Simulation summary

| compound | space group | system | method | remark | result |
|---|---|---|---|---|---|
| triclinic H3CdSI3 | P1, No. 1 | atomically thin sheet, thickness of 2 layers | GAM | - | computed bandgap 2.1 eV |
| hexagonal calcium zinc aluminum germanide (Ca3ZnAl3Ge2) | P-62m, No. 189 | (10-10) slab, slab thickness = 6.0 Å | HSE06 | - | N(E) within ~0.2 eV of E_F 0.632 states/eV per atom |
| tetragonal intermetallic In10Sn4Bi | I4/m, No. 87 | neutral bismuth self-interstitial (Bi_i), 30 atoms per supercell, pure elements as reference | BEEF-vdW | doubtful: it includes the strain energy of another functional's geometry | defect formation energy -1.1 eV |
| (110)-oriented tetragonal intermetallic MgY5Sc4 surface | P4/mmm, No. 123 | slab thickness = 9.7 Å | PBEsol | - | average nearest-neighbor distance ⟨d_NN⟩ 3.203 Å; slab thickness d between the centres of the outermost atoms 7.294 Å; shortest interatomic distance 3.144 Å |
| (11-20)-oriented hexagonal CsVCl3 surface | - | slab thickness = 10.8 Å | r²SCAN+rVV10 | not the ground state | E_vac − E_CBM 2.5 eV |
| Au2Cu | I4/mmm | (001) surface, 16.5 Å film | EAM (force field) | - | surface energy σ 1.2 J/m² |
| orthorhombic intermetallic Ni2Al | Pnma, No. 62 | - | r²SCAN | - | enthalpy of formation -0.5 eV atom⁻¹ |
| (100)-oriented tetragonal HfGeO4 surface | P-421m, No. 113 | slab thickness = 11.6 Å | rSCAN | - | E_vac − E_CBM 4.2 eV |